Simulation summary

| compound | space group | method | result |
|---|---|---|---|
| AgZn3Al4 | C2/m | r2SCAN | imaginary part of the interband dielectric function at 3 eV 9.0; imaginary part of the interband dielectric function at 5 eV 1.7 |
| Zr3Cu2Zn3 | P-62m | r2SCAN | imaginary part of the interband dielectric function at 0.5 eV 52; imaginary part of the interband dielectric function at 0.75 eV 27; imaginary part of the interband dielectric function at 1 eV 24; imaginary part of the interband dielectric function at 1.25 eV 35; imaginary part of the interband dielectric function at 1.5 eV 39; imaginary part of the interband dielectric function at 2 eV 19 |
| La3GaSn6 | Cmmm | r2SCAN | imaginary part of the interband dielectric function at 0.5 eV 96; imaginary part of the interband dielectric function at 0.75 eV 57; imaginary part of the interband dielectric function at 1 eV 42; imaginary part of the interband dielectric function at 1.25 eV 32; imaginary part of the interband dielectric function at 1.5 eV 24; imaginary part of the interband dielectric function at 2 eV 19 |
| BaAg3Ge | I4mm | r2SCAN | imaginary part of the interband dielectric function at 0.5 eV 12; imaginary part of the interband dielectric function at 0.75 eV 39; imaginary part of the interband dielectric function at 1 eV 27; imaginary part of the interband dielectric function at 1.25 eV 19; imaginary part of the interband dielectric function at 1.5 eV 17; imaginary part of the interband dielectric function at 2 eV 20 |
| Ca3Au2In9 | Immm | r2SCAN | imaginary part of the interband dielectric function at 3 eV 13; imaginary part of the interband dielectric function at 5 eV 4.1 |
| MgNiSn | F-43m | r2SCAN | imaginary part of the interband dielectric function at 0.5 eV 54; imaginary part of the interband dielectric function at 0.75 eV 28; imaginary part of the interband dielectric function at 1 eV 9.5; imaginary part of the interband dielectric function at 1.25 eV 5.5; imaginary part of the interband dielectric function at 1.5 eV 7.3; imaginary part of the interband dielectric function at 2 eV 7.9 |
| LaGaSn2 | P4/mmm | r2SCAN | imaginary part of the interband dielectric function at 3 eV 12; imaginary part of the interband dielectric function at 5 eV 6.7 |
| NdGeSi | Imma | r2SCAN | imaginary part of the interband dielectric function at 3 eV 14; imaginary part of the interband dielectric function at 5 eV 11 |
| La2Ni4AlGe3 | P-4m2 | r2SCAN | imaginary part of the interband dielectric function at 0.5 eV 83; imaginary part of the interband dielectric function at 0.75 eV 37; imaginary part of the interband dielectric function at 1 eV 23; imaginary part of the interband dielectric function at 1.25 eV 16; imaginary part of the interband dielectric function at 1.5 eV 15; imaginary part of the interband dielectric function at 2 eV 14 |
| BaCa5Au6 | P2/m | r2SCAN | imaginary part of the interband dielectric function at 0.5 eV 69; imaginary part of the interband dielectric function at 0.75 eV 22; imaginary part of the interband dielectric function at 1 eV 9.0; imaginary part of the interband dielectric function at 1.25 eV 5.8; imaginary part of the interband dielectric function at 1.5 eV 4.8; imaginary part of the interband dielectric function at 2 eV 4.1 |
| LaAuSi | Immm | r2SCAN | imaginary part of the interband dielectric function at 0.5 eV 35; imaginary part of the interband dielectric function at 0.75 eV 36; imaginary part of the interband dielectric function at 1 eV 25; imaginary part of the interband dielectric function at 1.25 eV 26; imaginary part of the interband dielectric function at 1.5 eV 22; imaginary part of the interband dielectric function at 2 eV 13 |
| MgNiRhZn | F-43m | r2SCAN | imaginary part of the interband dielectric function at 3 eV 8.2; imaginary part of the interband dielectric function at 5 eV 6.1 |
| Rh3PdB2 | Pm | r2SCAN | imaginary part of the interband dielectric function at 0.5 eV 100; imaginary part of the interband dielectric function at 0.75 eV 46; imaginary part of the interband dielectric function at 1 eV 32; imaginary part of the interband dielectric function at 1.25 eV 27; imaginary part of the interband dielectric function at 1.5 eV 24; imaginary part of the interband dielectric function at 2 eV 17 |
| LiNbOsAl | F-43m | r2SCAN | imaginary part of the interband dielectric function at 3 eV 13; imaginary part of the interband dielectric function at 5 eV 13 |
| Ni2CuGa2 | P4/mbm | r2SCAN | imaginary part of the interband dielectric function at 0.5 eV 33; imaginary part of the interband dielectric function at 0.75 eV 26; imaginary part of the interband dielectric function at 1 eV 23; imaginary part of the interband dielectric function at 1.25 eV 15; imaginary part of the interband dielectric function at 1.5 eV 15; imaginary part of the interband dielectric function at 2 eV 16 |
| La2Pd4Ge3Sb | P-4m2 | r2SCAN | imaginary part of the interband dielectric function at 0.5 eV 62; imaginary part of the interband dielectric function at 0.75 eV 39; imaginary part of the interband dielectric function at 1 eV 27; imaginary part of the interband dielectric function at 1.25 eV 20; imaginary part of the interband dielectric function at 1.5 eV 17; imaginary part of the interband dielectric function at 2 eV 12 |
| RhPtZn | Cm | r2SCAN | imaginary part of the interband dielectric function at 3 eV 12; imaginary part of the interband dielectric function at 5 eV 6.3 |
| Ca2RhZn6 | P-3m1 | r2SCAN | imaginary part of the interband dielectric function at 0.5 eV 89; imaginary part of the interband dielectric function at 0.75 eV 73; imaginary part of the interband dielectric function at 1 eV 43; imaginary part of the interband dielectric function at 1.25 eV 39; imaginary part of the interband dielectric function at 1.5 eV 28; imaginary part of the interband dielectric function at 2 eV 17 |
| SrRhIrSi2 | I-4m2 | r2SCAN | imaginary part of the interband dielectric function at 0.5 eV 15; imaginary part of the interband dielectric function at 0.75 eV 22; imaginary part of the interband dielectric function at 1 eV 22; imaginary part of the interband dielectric function at 1.25 eV 19; imaginary part of the interband dielectric function at 1.5 eV 18; imaginary part of the interband dielectric function at 2 eV 12 |
| SrMgCuGa2 | Imm2 | r2SCAN | imaginary part of the interband dielectric function at 0.5 eV 44; imaginary part of the interband dielectric function at 0.75 eV 26; imaginary part of the interband dielectric function at 1 eV 18; imaginary part of the interband dielectric function at 1.25 eV 18; imaginary part of the interband dielectric function at 1.5 eV 21; imaginary part of the interband dielectric function at 2 eV 17 |
| Ta2Nb10RhAu3 | Pmmm | r2SCAN | imaginary part of the interband dielectric function at 0.5 eV 130; imaginary part of the interband dielectric function at 0.75 eV 88; imaginary part of the interband dielectric function at 1 eV 63; imaginary part of the interband dielectric function at 1.25 eV 50; imaginary part of the interband dielectric function at 1.5 eV 42; imaginary part of the interband dielectric function at 2 eV 32 |
| Y6GeSe3S2 | C2/m | r2SCAN | imaginary part of the interband dielectric function at 0.5 eV 20; imaginary part of the interband dielectric function at 0.75 eV 11; imaginary part of the interband dielectric function at 1 eV 14; imaginary part of the interband dielectric function at 1.25 eV 5.9; imaginary part of the interband dielectric function at 1.5 eV 3.4; imaginary part of the interband dielectric function at 2 eV 2.6 |
| ScZr2In | P4/mmm | r2SCAN | imaginary part of the interband dielectric function at 3 eV 11; imaginary part of the interband dielectric function at 5 eV 5.9 |
| YNi2AsN | Cmcm | r2SCAN | imaginary part of the interband dielectric function at 0.5 eV 34; imaginary part of the interband dielectric function at 0.75 eV 32; imaginary part of the interband dielectric function at 1 eV 23; imaginary part of the interband dielectric function at 1.25 eV 18; imaginary part of the interband dielectric function at 1.5 eV 17; imaginary part of the interband dielectric function at 2 eV 11 |
| Y8GeTe3S3 | R-3m | r²SCAN+rVV10 | imaginary part of the interband dielectric function at 0.5 eV 46; imaginary part of the interband dielectric function at 0.75 eV 21; imaginary part of the interband dielectric function at 1 eV 16; imaginary part of the interband dielectric function at 1.25 eV 12; imaginary part of the interband dielectric function at 1.5 eV 8.8; imaginary part of the interband dielectric function at 2 eV 9.9 |
| CaScNi4 | F-43m | r2SCAN | imaginary part of the interband dielectric function at 0.5 eV 58; imaginary part of the interband dielectric function at 0.75 eV 77; imaginary part of the interband dielectric function at 1 eV 52; imaginary part of the interband dielectric function at 1.25 eV 28; imaginary part of the interband dielectric function at 1.5 eV 30; imaginary part of the interband dielectric function at 2 eV 20 |
| ScV6Ge6 | P6/mmm | r2SCAN | imaginary part of the interband dielectric function at 0.5 eV 62; imaginary part of the interband dielectric function at 0.75 eV 63; imaginary part of the interband dielectric function at 1 eV 39; imaginary part of the interband dielectric function at 1.25 eV 35; imaginary part of the interband dielectric function at 1.5 eV 26; imaginary part of the interband dielectric function at 2 eV 17 |
| LaYNb | P4/nmm | r2SCAN | imaginary part of the interband dielectric function at 3 eV 13; imaginary part of the interband dielectric function at 5 eV 5.2 |
| Bi4InSe7 | P-3m1 | r²SCAN+rVV10 | imaginary part of the interband dielectric function at 3 eV 29; imaginary part of the interband dielectric function at 5 eV 4.6 |
| Sc4AlGe7 | I-4m2 | r2SCAN | imaginary part of the interband dielectric function at 3 eV 16; imaginary part of the interband dielectric function at 5 eV 9.7 |
| La5NiZn2 | Pbam | r2SCAN | imaginary part of the interband dielectric function at 0.5 eV 69; imaginary part of the interband dielectric function at 0.75 eV 51; imaginary part of the interband dielectric function at 1 eV 45; imaginary part of the interband dielectric function at 1.25 eV 38; imaginary part of the interband dielectric function at 1.5 eV 30; imaginary part of the interband dielectric function at 2 eV 21 |
| L12 HfAl3 | - | r2SCAN | imaginary part of the interband dielectric function at 0.5 eV 41; imaginary part of the interband dielectric function at 0.75 eV 51; imaginary part of the interband dielectric function at 1 eV 23; imaginary part of the interband dielectric function at 1.25 eV 16; imaginary part of the interband dielectric function at 1.5 eV 12; imaginary part of the interband dielectric function at 2 eV 11 |